Calculated properties

DFT (PBEsol) predicts that the (110) surface of tetragonal Ni4PtFeMn4 [No. 99] (6.1-Å-thick slab) has an electronic DOS in a window of about ±0.2 eV centered on the Fermi energy of 0.978 states/eV per atom, a DOS spin polarization near EF of -18.83 % and a largest local spin magnetic moment μ_spin of 3.690 Bohr magnetons.
r2SCAN meta-GGA predicts that tetragonal CoFeZr4 [No. 97] has a unit-cell parameter a of 6.260 angstrom and a lattice parameter c of 5.671 angstrom.
PET-MAD-S 1.6 (machine-learned potential) gives Sn substituting for As (site 4 of 4) in In6AlP3As4 [Cm] (1 in 12) an energy of substitution of 0.67 eV.
DFT (PBEsol) gives a neutral Mo vacancy (site 2 of 3) in TiMo3Se4Te4 [P3m1] (36-atom cell, from the pure elements) (remark: doubtful: it includes the strain energy of another functional's geometry) a formation energy of 3.94 eV.
HSE06 hybrid DFT predicts that the (110) surface of tetragonal SnRuSc2 [No. 123] (6.8-Å-thick slab) has a calculated energy gap of 0.00 eV.
r2SCAN meta-GGA predicts that Co5Pt2 [C2/m] has a net spin moment of 1.45 Bohr magnetons per atom.
r2SCAN meta-GGA gives the (100) surface of tetragonal Al2CuAsSe2 [No. 119] (7.9-Å-thick slab) an E_surf of 0.64 J/m^2.
r2SCAN meta-GGA gives the neutral Au vacancy (site 2 of 7) in orthorhombic InAu14Pd [No. 38] (32-atom simulation cell) an average displacement of first-nearest-neighbor atoms away from the defect site of -0.050 angstrom and a greatest distance moved by any host atom of 0.093 angstrom.
r2SCAN meta-GGA predicts that a W-for-Co substitution in B20 CoSi [No. 198] (1 of 16 replaced) has a calculated energy gap between occupied and unoccupied states of 0.000 eV.
TM gives a P-for-O substitution (site 3 of 3) in monoclinic HfY2MgO6 [No. 14] (1 of 24 replaced) a total spin moment ms of the cell of 1 Bohr magnetons and a largest local spin magnetic moment μ_spin of 0.306 Bohr magnetons.
HISS predicts that tetragonal Rh2CeGe2 [No. 139] (remark: doubtful) has a net spin moment of 0.18 Bohr magnetons per atom.
DFT (PBEsol) gives a neutral Al-on-Mg antisite defect in trigonal AlZn2Y3Mg3 [No. 157] (27-atom supercell, referenced to the pure elements) a formation energy of -0.51 eV.